Task: estimate the r2SCAN+D3(BJ)-ATM+SOC result for a neutral zirconium vacancy defect (VZr) (site 1 of 3) in HfZr₆N₇ (hafnium zirconium nitride) (C2/m) (28-atom cell).
Answer: density of states within about 0.4 eV of the Fermi level 0.278 states/eV per atom

Task: estimate the LC-ωPBE result for Na₂Cd₂AsP (P4̄m2).
Answer: calculated band gap 4.92 eV

Q: What does HSEsol give for a (110) slab of Hf₄C₃N (about 11 Å thick ({100} on the underlying cubic axes), with Ge for the outermost C)?
A: The calculated band gap is 0.00 eV.

Task: estimate the GFN1-xTB (tight binding) result for a neutral silver vacancy defect (VAg) in a sheet of AgBrCl (36-atom cell) (remark: doubtful: it relaxed to a cell whose proportions differ from the given one's by over 8%).
Answer: density of states within about 0.4 eV of the Fermi level 0.278 states/eV per atom

Q: What does PBEsol give for the (0001) facet of Zr-Ti-Ni compound ZrTi₂Ni₉ (R3̄m) (18.7 Å film)?
A: The work function is 5.02 eV.

Task: estimate the HSE06+D3 result for ZrSe2I2 (C2/m).
Answer: calculated smallest direct gap 2.035 eV

Task: estimate the HSE06 result for the (110) surface of MnFe3Co (Imm2) (7.9 Å film).
Answer: calculated band gap 0.00 eV

Q: What does PBEsol give for vanadium replacing zinc (site 2 of 3) in Zn₃Mo₂O₉ (zinc molybdenum oxide) (P2₁/m) (1 in 6)?
A: The net spin moment of the cell is 3 μB.